1. Ga2 Ti4 Zn5 (P2/m): r2SCAN meta-GGA ρλ product along the least favorable axis 26.8 ×10⁻¹⁶ Ω m², transport spin polarization 5 %
2. Br6 Mg1 Na1 Np1 (P-31c): r2SCAN+U volume magnetization μ0M 0.16 T
3. Gd4 O4 Se3 (Amm2): r2SCAN meta-GGA dNN(Gd–O) 2.24 Å, shortest Se–Se bond length 2.47 Å
4. F3 Fr1 Na2 (I4/mmm): r2SCAN shifted to the HSE06 gap+SOC refractive index for 589 nm light polarised normal to the c axis 1.48, index of refraction for c-polarized light (589 nm) 1.50